## V6CoAl (space group #200), spin-orbit: if heavy
DFT (r2SCAN) results
logarithmic mean energy of the phonons that couple in r2SCAN, with any correction for spin-orbit coupling: 23.2 meV
London penetration depth without defects in r2SCAN, with any correction for spin-orbit coupling: 93 nm
coherence length without defects: 9 nm
spread of the superconducting gap over the Fermi surface in r2SCAN, with any correction for spin-orbit coupling: 25 %
product of λ and the phonons' mean square energy in r2SCAN, with any correction for spin-orbit coupling: 599 meV²

## MoTc4Si3 (space group I4/mcm), spin-orbit: if heavy
DFT (r2SCAN) results
logarithmic mean energy of the phonons that couple in r2SCAN, with any correction for spin-orbit coupling: 11.5 meV
London penetration depth without defects in r2SCAN, with any correction for spin-orbit coupling: 101 nm
coherence length without defects in r2SCAN, with any correction for spin-orbit coupling: 8 nm
spread of the superconducting gap over the Fermi surface in r2SCAN, with any correction for spin-orbit coupling: 40 %
product of λ and the phonons' mean square energy in r2SCAN, with any correction for spin-orbit coupling: 421 meV²